Simulation summary

Task: estimate the HSE06@PBE result for NbTaLi2O6 in R3, #146.
Answer: calculated band gap 6.06 eV